Computed values

Task: estimate the DFT (r2SCAN) result for AgPbF$_3$ (R3c).
Answer: largest coupling of a longitudinal thickness vibration 7.9 %, largest longitudinal piezoelectric strain coefficient 26.8 pC/N, largest longitudinal piezoelectric stress coefficient 0.88 C/m², largest transverse coefficient e31,f of a clamped film 0.79 C/m², largest longitudinal piezoelectric voltage coefficient 159.3 mV m/N and largest harvesting figure e31,f²/ε 4.2 GPa

Q: What does r2SCAN, averaged at 300 K give for LiZnPS$_4$ (I-4)?
A: The mean hole mass is 1.10 mₑ.

Task: estimate the DFT (PBEsol) result for Pt$_2$Ga$_2$Sn (P-3m1) (wavelength: 633, thickness: 10).
Answer: yellowness b* 9, chroma C* 9, share of sunlight that a flat surface absorbs 25 %, transmittance of daylight through a film 10 nm thick 26 %, width of the hyperbolic range of photon energy 0.00 eV and contrast of the reflectance between polarisations at 633 nm 11 points

Task: estimate the r2SCAN+rVV10 result for RaMgCl$_4$ (I4$_1$/a).
Answer: calculated least direct gap 5.78 eV

Q: What does optB86b-vdW give for MoI2F6 (Fmmm)?
A: The formation energy is -2.0 eV/atom.

Task: estimate the DFT (r2SCAN) result for IrPtB (Fddd).
Answer: volume 13 Å³/atom

Task: estimate the DFT (r2SCAN) result for YbCoC$_2$ (Amm2).
Answer: net magnetic moment 0.2 μB/atom

Task: estimate the DFT (r2SCAN) result for K$_2$TiWO$_6$ (R3m).
Answer: electronic permittivity by r2SCAN 5.11

Q: What does hybrid DFT (HSE06) give for K$_2$Pd$_3$Te$_4$ (Fmmm)?
A: The calculated band gap is 0.6 eV.

Q: What does DFT (PBEsol) give for Nb3Ga2 (P4/mbm)?
A: The rise of pressure for each kelvin at fixed volume and 300 K by PBEsol is 3.84 MPa/K and the absolute value of the mean linear thermal expansion at 300 K by PBEsol is 7.1 10⁻⁶/K.

Task: estimate the DFT (r2SCAN) result for ZrNi$_2$Si$_2$ (I4/mmm).
Answer: shear modulus 89.6 GPa and Young's modulus 231 GPa

Q: What does DFT (r2SCAN) give for Tl$_3$BO$_3$ (P6$_3$/m)?
A: The hole mass in the heaviest direction is 1.37 mₑ, the holes' distance to the next band at their edge is 1.22 eV, the electrons' least distance to the next band, among the states near their edge is 0.17 eV and the holes' least distance to the next band, among the states near their edge is 0.94 eV.

Q: What does DFT (r2SCAN) give for ThCo$_2$Ir$_3$ (P6/mmm)?
A: The density is 15.74 g/cm³, the energy above competing phases is 88 meV/atom, the cohesive energy is 6.52 eV/atom and the states at Fermi level is 0.89 per eV per atom.

Task: estimate the DFT (PBEsol) result for ScNbH$_4$ (P4/mmm).
Answer: phonon-limited resistivity at 300 K along the best direction 18.49 μΩ cm, ratio of the highest to the lowest resistivity by direction 1.71, phonon-limited resistivity at 77 K by Ziman's formula 3.05 μΩ cm, rise of the phonon-limited resistivity with temperature at 300 K 0.41 % per K, Drude lifetime of the electrons at 300 K 21.2 fs and plasma energy in PBEsol 3.28 eV

Task: estimate the DFT (r2SCAN) result for BeB2Se4 (I-42m).
Answer: formation energy -0.3 eV/atom

Task: estimate the DFT (r2SCAN) result for TaO2F (P3121).
Answer: formation energy -3.3 eV/atom